Computed values

At the SevenNet-0 (machine-learned potential) level, ordered Hf0.25Zr0.75N [Pm-3m] shows an energy of formation of -1.73 eV/atom.

According to PBEsol, HfWO4 [Pc] has an energy of formation of -2.65 eV/atom.

At the PBEsol level, CoNiAu2Sn4 [P2/m] shows an energy of formation of -0.24 eV/atom.

According to PET-MAD-S 1.6 (machine-learned potential), ordered Ge1.5Si1.5N4 [Imm2] has an energy of formation of -0.58 eV/atom.